First-principles data

Task: estimate the r²SCAN+rVV10 result for the reaction Si-Si + CH3OH → Si-OCH3 + H-Si of one molecule with one Si-Si bond in hydrogenated amorphous silicon, with 10% H (modelled as H12Si108) (at one 2.29 Å bond picked as typical, with the attacked Si bonded to 2 H and 2 Si, and the leaving Si to 4 Si at angles of 101°, 103° and 132° to the bond, in the product) (remark: a learned potential made the glass; other bonds change too; the attacked bond doesn't fully break).
Answer: distance d between the Si at the site of attack and the leaving Si 2.64 Å, Si–O distance (attacked atom to the molecule's O) 1.72 Å, distance between the O of the molecule and the transferred H 2.26 Å and distance between the leaving Si and the transferred H 1.55 Å

Task: estimate the r²SCAN+rVV10 result for the reaction Si-Si + NH3 → Si-NH2 + H-Si of one molecule with one Si-Si bond in silicon-rich amorphous SiN:H containing 13 at.% hydrogen (modeled as Si₅₂N₅₆H₁₆) (at one 2.37 Å bond picked for a low product, with the attacked Si bonded to 3 N and 1 Si, and the leaving Si to 3 N and 1 Si at angles of 98°, 98° and 117° to the bond, in the product) (remark: the glass is a bond-switching model).
Answer: distance d between the Si at the site of attack and the leaving Si 4.27 Å, Si–N distance (attacked atom to the molecule's N) 1.71 Å, distance between the N of the molecule and the transferred H 5.57 Å and distance between the leaving Si and the transferred H 1.47 Å